compound & space group & case & functional & remark & result \\
\hline
layered hexagonal (held flat) AlN with Mg on 4.17% of the cation sites and O on 4.17% of the anion sites & - & stress-free, one quasi-random Al46Mg2N46O2 cell & PBEsol & not checked against measurements & energy difference from the wurtzite phase, E − E_wurtzite 163.2 meV per formula unit \\
SiH3/Cu(111), clean surface & - & coverage 1.14 per nm², intact & vdW-DF2 & the same calculation in r2SCAN+rVV10 missed its lab check & adsorption energy (negative if bound) -1.58 eV \\
gas-phase dissociation ZnCl2(PMe3) → ZnCl2 + PMe3 & - & - & PBE0-D3(BJ)//ωB97X-D3(BJ) & not checked against measurements & BDE at 0 K 1.13 eV \\
amorphous AlN & - & one H2 molecule, at one cell's bottleneck, in a ring of 4 Al and 4 N atoms, centred 1.72 Å from the nearest atom of the undisturbed glass, closest contact H to N 1.65 Å, at the transition state & r²SCAN+rVV10 & a learned potential made the glass; for the intact gas, which may also react with the glass & highest harmonic frequency of the guest (host atoms fixed) 3920 cm⁻¹; 2nd largest harmonic wavenumber of the guest species with the host immobilized 1250 cm⁻¹; 3rd highest guest harmonic frequency in the frozen-host approximation 1040 cm⁻¹; guest harm. vib. freq. (4th highest, glass fixed) 750 cm⁻¹; guest harm. vib. freq. (5th highest, glass fixed) 610 cm⁻¹ \\
the aqueous cleavage of the Si-Si bond of SiH-Si at a corner of a ten-atom cage cut from silicon and capped with H, as on a (111) face (a cluster model of silicon) by OH⁻ & - & 3 further explicit waters, etchant at 1 mol/L, direct path with no adduct & r²SCAN-D4/SMD//B3LYP-D4 & this method missed its lab check; the change with temperature is unreliable & lg(k/s⁻¹) per bond from Eyring theory at 80 °C and c(etchant) = 1 mol/L 1.9 \\
Ni2Si & #62 & platinum-for-nickel substitution, the 4c Ni site whose nearest neighbor is Si at 2.32 Å & LAK + defect scattering theory & not checked against measurements & average residual resistivity per at.% over crystal directions, dilute limit 4.73 μΩ cm per at.% \\
gas-phase reaction Si(nPr)(NMe2)3 → SiH(NMe2)3 + propene & - & - & ωB97M-V//PBE0-D3(BJ) & not checked against measurements & reaction enthalpy ΔHr at T = 298 K 119.8 kJ mol⁻¹; Gibbs free energy of reaction at 298 K and 1 bar 67 kJ mol⁻¹; Gibbs free energy of reaction at 500 K and 1 bar 29 kJ mol⁻¹; Gibbs free energy of reaction at 700 K and 1 bar -8 kJ mol⁻¹ \\
lone Rh atom on free-standing trigonal-prismatic (1H) monolayer MoS2 with two O replacing the stacked S pair of one column & - & - & rev-vdW-DF2 on r²SCAN+rVV10 geometries & the same calculation in r2SCAN+rVV10 missed its lab check & relative energy of the permeation transition state (reference: isolated atom) 0.20 eV; transition-state energy of through-layer migration, adatom on the pristine layer as reference 3.49 eV \\
the reaction AlH(CH3)2* → Al(CH3)2* + H* on Al-terminated θ-CuAl2(001) precovered with 6.8 CH3 per nm² & - & 1.46 nm² cell & RPBE//rev-vdW-DF2 & the surface itself rearranges; the layer rearranges into a higher form than its reference, and a lower one may exist; the barrier may be too high, as the path starts above the reactants' lowest state; the reactant is unbound in this method, so this means little & activation energy (Ea) relative to the adsorbed reactant state 0.70 eV \\
SiH3 adlayer on Si-terminated C54-TiSi2(111) & - & 1.36 nm² cell & RPBE//rev-vdW-DF2 & not checked against measurements & mean formation energy per adsorbate at 0.7 per nm², against SiH4(g) and H2(g) 0.02 eV; mean formation energy per adsorbate at 2.9 per nm², against SiH4(g) and H2(g) 0.13 eV; mean formation energy per adsorbate at 4.4 per nm², against SiH4(g) and H2(g) 0.13 eV \\
gas-phase reaction Ru(dmpd)2 → Ru(CH3C(CH2)CHC(CH2)CH2)(dmpd) + H & - & dmpd: 2,4-dimethylpentadienyl & PBE0-D3(BJ) & not checked against measurements & reaction enthalpy ΔrH at T = 298 K 374.7 kJ mol⁻¹; ΔS at 298 K and 1 bar 123 J/(mol K) \\
SiO2(101) (α-cristobalite, 4.9 surface Cl/nm²) & - & full inhibitor layer of aniline (bound by aniline + Cl* → C6H6N* + HCl), 1.63 nm² cell, 4.9 molecules per nm² & ωB97M-V//r²SCAN+rVV10 & r2SCAN+rVV10 missed its lab check on layers' densities and losses; this layer may not form & mean reaction energy, ΔE_rxn, per molecule -0.16 eV; reaction energy for reinstating the most weakly bound molecule in the layer -0.31 eV \\
4H-SiC & - & pair made of a phosphorus-for-silicon substitution and the hydrogen interstitial, on the hexagonal site of Si, net spin 1 μB at charge +1 and 0 μB at charge 0, in a metastable form at charge 0 & DD-r²SCAN & one charge is never the lowest (negative U) & (+/0) charge transition level above the VBM 1.59 eV; (+/0) charge transition level below the CBM 1.92 eV \\
gaseous Mo(cod) & - & name: (1,5-cyclooctadiene)molybdenum & binary-encounter-Bethe (BEB) theory on Hartree-Fock orbitals with an ωB97M-V threshold & not checked against measurements; Hartree-Fock's electronic state may differ from DFT's & σ_ion (total, electron impact, 50 eV) 25.9 Å²; σ_ion (total, electron impact, 70 eV) 26.9 Å²; σ_ion (total, electron impact, 100 eV) 25.9 Å²; σ_ion (total, electron impact, 200 eV) 20.3 Å²; σ_ion (total, electron impact, 500 eV) 11.8 Å²; σ_ion (total, electron impact, 1000 eV) 7.11 Å² \\
C6H6 adsorbed on the Mo(111) surface & - & - & RPBE//rev-vdW-DF2 & the same calculation in rev-vdW-DF2 missed its lab check on binding energies & harmonic Gibbs free energy of adsorption at 10 Pa and 200 °C 0.71 eV; harmonic Gibbs free energy of adsorption at 10 Pa and 300 °C 0.96 eV; harmonic Gibbs free energy of adsorption at 10 Pa and 400 °C 1.21 eV \\
wurtzite Ga0.75Sc0.25N doped with 12.5% B on the cation sites & - & stress-free, one quasi-random Ga30Sc12B6N48 cell & r2SCAN & not checked against measurements & a-axis lattice constant 3.239 Å; lattice constant c 5.030 Å \\
hydrogen interstitial (H_i) in low-density amorphous InGaZnO4, density 4.75 g/cc & - & mean over sites & HSE06 (relaxed in HSE06) & a learned potential made the glass; probably too shallow; only 16 of 32 sites gave a value; leaves out levels buried in the valence band, so may be too shallow & EKS(H, occupied) − EC at charge state -1 -2.16 eV \\
OH⁻ formation via the gas-phase ion-pair process Co(OH) + e → OH⁻ + Co⁺ + e & - & - & PBE0-D3(BJ)//ωB97X-D3(BJ) & not checked against measurements & thermochemical reaction threshold ΔE(0 K) 9.50 eV \\
bare Cu(111) versus bare amorphous Al2O3 & - & initial uptake of HfCl4 after the inhibitor (dimethylamino)trimethylsilane (100 Pa; a layer with a one-molecule gap in each cell wherever it stays, which leaves bare Al2O3 with none), precursor at 10 Pa & transition-state theory on rev-vdW-DF2//r²SCAN+rVV10 (no better than guessing on published processes) & this method missed its lab check on sticking probabilities; first steps on ideal surfaces, not a film's selectivity; one patch of a glass that a learned potential made; the limits are for a further step that takes 1 s or no time; this approach missed its lab check on selectivity; uptake on bare Al2O3 may be too high & lower limit of log10 of the uptake rate on Cu(111) over that on bare Al2O3 (150 °C) -8.8; lower limit of log10 of the uptake rate on Cu(111) over that on bare Al2O3 (250 °C) -10.2; lower limit of log10 of the uptake rate on Cu(111) over that on bare Al2O3 (350 °C) -11.1; upper limit of log10 of the uptake rate on Cu(111) over that on bare Al2O3 (150 °C) 0.0; upper limit of log10 of the uptake rate on Cu(111) over that on bare Al2O3 (250 °C) 0.0; upper limit of log10 of the uptake rate on Cu(111) over that on bare Al2O3 (350 °C) -0.1 \\
substrate-free film of 2 cation layers cut parallel to (0001) from a wurtzite-type GaN crystal (P63mc) & - & 2×2 cell, with 3 × (OH⁻ added on the positive face and H⁺ added on the negative face) per 35 Å² cell & PBEsol on r²SCAN+rVV10 geometries & not checked against measurements & E_surf (mean of both faces, relative to the crystal and free H2O at 0 K) 0.2 J/m2; energy above the bulk hexagonal wurtzite phase (P63mc) plus free H2O at 0 K 95.2 meV per cation \\
gas-phase reaction Al(N(CH3)2)Cl2 → Al(CH3NCH2)Cl2 + H & - & - & optB88-vdW//PBE0-D3(BJ) & not checked against measurements & reaction enthalpy ΔrH at T = 298 K 372.4 kJ mol⁻¹ \\
the aqueous oxidation of the Si-Si bond of Si(OH)-Si across the dimer of a nine-atom cage cut from Si(100) and capped with H (a cluster model of silicon) by HO2⁻ & - & 3 further explicit waters, etchant at 1 mol/L, multistep oxidation & LC-ωPBE-D3(BJ)/SMD//B3LYP-D4 & this method missed its lab check & Gibbs energy of activation at 25 °C taken as the largest increase from the reactants or any preceding minimum 55.1 kJ mol⁻¹; lg(k/s⁻¹) per bond from Eyring theory at 25 °C and c(etchant) = 1 mol/L 3.1 \\
gas-phase dissociation Mo(O)MeCl → MoMeCl + O & - & - & B2GP-PLYP-D3(BJ)//ωB97X-D3(BJ) & not checked against measurements & BDE at 0 K 6.88 eV \\
gas-phase reaction P(NiPr2)3 → P(NHiPr)(NiPr2)2 + propene & - & - & PBE0-D3(BJ) & not checked against measurements & single-step enthalpy barrier at 298 K 263.4 kJ mol⁻¹; ΔS^‡ for one step at 298 K, 1 bar 4 J/(mol K) \\